body-centered cubic vanadium / AM05 / density of states within about 0.4 eV of the Fermi level 1.559 states/eV per atom
HfSiC₂ (P3m1) / LDA / volume 13 Å³/atom